Simulation summary

* Zr2CuGa2 in P4/mbm: DFT (r2SCAN) plasma frequency 2.68 eV, root-mean-square Fermi velocity 3.64 ×10⁵ m/s, product of resistivity and mean free path 25.8 ×10⁻¹⁶ Ω m², lowest Drude plasma frequency 2.24 eV, max. plasma freq. 3.41 eV, resistivity scaling figure of merit ρλ for the best axis 15.7 ×10⁻¹⁶ Ω m²
* BaMgAgSn2 in I-4m2: DFT (r2SCAN) (remark: metallic, and in good metals electrons carry most of the heat) K/μ 1.67, speed of longitudinal sound waves 3.74 km s⁻¹, sound velocity v_T (shear mode) 2.16 km s⁻¹, average acoustic velocity 2.40 km s⁻¹, T_D 235 K, κ_ph,min 0.49 W/m·K
* Zr3AgN in Cmcm: DFT (r2SCAN) average atomic basin volume of zirconium from Bader analysis 16.4 Å³, average atomic basin volume of silver from Bader analysis 26.7 Å³, average atomic basin volume of nitrogen from Bader analysis 12.7 Å³
* Ba2Au2AsP in P-6m2: r²SCAN+rVV10 interband imaginary permittivity ε″ at 0.5 eV 10, interband imaginary permittivity ε″ at 0.75 eV 13, interband imaginary permittivity ε″ at 1 eV 8.1, interband imaginary permittivity ε″ at 1.25 eV 6.5, interband imaginary permittivity ε″ at 1.5 eV 7.8, interband imaginary permittivity ε″ at 2 eV 11
* Zn2CoF6 in C2/c: r²SCAN+U T_N 3.9 K, mean-field transition temperature T_MF 6.2 K, paramagnetic Curie–Weiss temperature 2.6 K, magnon band width 1.7 meV, maximum magnon velocity v_max 0.28 km s⁻¹, slowest magnon speed 0.17 km s⁻¹
* NbMoGaC in P63mc: DFT (r2SCAN) absorption cross section per unit volume of a small sphere in water from 400 to 700 nm 12 μm²/μm³, absorption cross section per unit volume of a small sphere in water from 700 to 1350 nm 4.8 μm²/μm³
* Gd(OH)Se in P21/m: DFT (r2SCAN) ⟨q_Bader⟩(Gd) 2.04 e, ⟨q_Bader⟩(O) -1.34 e, ⟨q_Bader⟩(H) 0.59 e, ⟨q_Bader⟩(Se) -1.29 e
* Cs2AuHCl6 in I4/mmm: r²SCAN+rVV10 Cs 5p PDOS per atom integrated over occupied states 6.0, mean energy of the filled cesium 5p states measured from the valence band edge -6.10 eV, Au 5d PDOS per atom integrated over occupied states 9.0, mean energy of the filled gold 5d states measured from the valence band edge -3.62 eV, H 1s PDOS per atom integrated over occupied states 0.5, mean energy of the filled hydrogen 1s states measured from the valence band edge -4.59 eV
* Ba2SnAs2 in P4/mbm: r²SCAN+rVV10 calculated VBM–CBM gap 0.00 eV
* Fr2NaNiF6 in I4/mmm: r²SCAN+U distance to the convex hull 21 meV atom⁻¹, density 6.22 g/cm3, formation enthalpy with spin-orbit coupling -2.585 eV per atom
* Sr2In2Bi2P in C2/m: r²SCAN+rVV10 lightness (L*) 76, redness (a*) 3, colour coordinate b* 1, C* 3
* Sr2MgAg3Ga4 in P-4m2: DFT (r2SCAN) spectral width of the indefinite-permittivity range 0.00 eV, average interband contribution to Im(ε) in the 800–2500 nm range 33
* Fe6ZnP4 in Amm2: DFT (r2SCAN) first-neighbor distance r(Fe–P) 2.18 Å, first-neighbor distance r(Zn–P) 2.63 Å
* PdRuF6 in R-3: r²SCAN shifted to the HSE06 gap long-wavelength refractive index 1.99, high-frequency dielectric constant ε_∞ 3.96, refractive index n (λ = 589 nm) 2.19, birefringence in the long-wavelength limit 0.242, birefringence at 589 nm 0.456, threshold energy for direct absorption of 1 per micrometer 2.37 eV
* BaPt3In4 in R-3m: DFT (r2SCAN) electric field gradient V_zz at Ba -5.54 ×10²¹ V/m², η_Q(Ba) 0.00, magnitude of C_Q(Ba) 31.6 MHz, highest nuclear quadrupole resonance frequency of barium 15.8 MHz
* SrCoGe2 in Cmcm: DFT (r2SCAN) Co 3d PDOS per atom integrated over occupied states 8.1, mean energy of the filled cobalt 3d states measured from the Fermi level -1.53 eV, Ge 4s PDOS per atom integrated over occupied states 1.5, mean energy of the filled germanium 4s states measured from the Fermi level -8.60 eV, Ge 4p PDOS per atom integrated over occupied states 3.1, mean energy of the filled germanium 4p states measured from the Fermi level -3.14 eV
* BaSrYWO6 in P-1: r²SCAN+U stiffness matrix element C11 230 GPa, stiffness matrix element C12 119 GPa, stiffness matrix element C13 83.2 GPa, stiffness matrix element C22 227 GPa, stiffness matrix element C23 102 GPa, stiffness matrix element C33 242 GPa
* CuZnRhO4 in Imma: DFT (r2SCAN) bulk modulus B_0 188 GPa
* Mg8Pd2Sn in Imm2: DFT (r2SCAN) first-neighbor distance r(Mg–Pd) 2.70 Å, first-neighbor distance r(Mg–Sn) 2.87 Å
* Mg8RuAu2 in Immm: DFT (r2SCAN) lightness (L*) 82, redness (a*) 0.00, colour coordinate b* -1, C* 1
* Hg7InS6Cl5 in P-1: hybrid DFT (HSE06) calculated lowest direct bandgap 2.53 eV, calculated band gap in the presence of spin-orbit coupling 2.51 eV, calculated spin-orbit-corrected direct band-gap energy 2.54 eV; vs experiment: Hg7InS6Cl5 (triclinic): band gap 2.54 eV
* Au6InSb in P4/mmm: DFT (r2SCAN) volume per atom 19.0 Å³/atom
* Hf3Ni7P4 in C2/m: DFT (r2SCAN) average interband contribution to Im(ε) in the 800–2500 nm range 31
* NaSrPu2Te4 in P2/m: r²SCAN+rVV10 Pu spin moment magnitude (with SOC) 5.06 μ_B, total spin moment (SOC included) 10.70 μB per formula unit
* Sc2MgCSb in P4/mmm: DFT (r2SCAN) G 76.2 GPa, Young's modulus E 182 GPa, Poisson's ratio σ 0.19, density 4.57 g/cm3, B 98.1 GPa, A_U 0.02
* Ni5(SeO3)4Br2 in P-1: r²SCAN+U shifted to the HSE06 gap long-wavelength refractive index 1.95, high-frequency dielectric constant ε_∞ 3.80, refractive index n (λ = 589 nm) 2.00, birefringence in the long-wavelength limit 0.056, birefringence at 589 nm 0.060, Abbe number V_d 28
* Rb3HoAc2Te6 in C2/m: r²SCAN+rVV10 electron effective mass 0.52 m_0
* KTl2F3 in Immm: DFT (r2SCAN) hole effective mass along the b axis 0.53 m_0, effective hole mass parallel to a 0.72 m_0, hole mass parallel to the c-axis 46 m_0
* TaMo2Cr in F-43m: DFT (r2SCAN) ⟨q_Bader⟩(Ta) 0.51 e, ⟨q_Bader⟩(Mo) -0.28 e, ⟨q_Bader⟩(Cr) 0.04 e
* CsEuS2 in P63/mmc: r²SCAN+rVV10 first-neighbor distance r(Eu–S) 2.83 Å, first-neighbor distance r(Cs–S) 3.49 Å
* YAgAu2 in Pmmn: DFT (r2SCAN) DOS(E_F) (with SOC) 0.43 per eV per atom
* barium sulfite in Pm: DFT (r2SCAN) formation energy -2.35 eV per atom; vs experiment: BaSO3 (P21/m): formation enthalpy -282.6 kcal/mol, or -2.451 eV/atom (298 K)